We ran r2SCAN on the (201) surface of Fe2Rh5Ge [Pbam] and found that its surface energy σ is 2.06 J m⁻².
When Cr1 Cu1 Rh1 Se4 [Imma, orthorhombic] is calculated with PBEsol+DMFT at 600 K with a fixed double counting, the magnetic-ion share of the DMFT DOS at the gap edge where that share is smaller (0 if gapless or if a wide band sets the gap) is 0.00 %.